Simulation summary

We ran HSE on Pd replacing Pt (Pd_Pt) in Cr3Si-type Ti₃Pt (substituted fraction x = 1/8) and found that its substitution energy is 1.35 eV.

We ran HISS on a neutral Al-on-Y antisite in YNi4GaAl2 (R-3m) (32-atom cell) (remark: doubtful: the average over energy may be far from the value at the Fermi level itself, and can even change the other way) and found that its density of states within about 0.4 eV of the Fermi level is 0.336 states/eV per atom.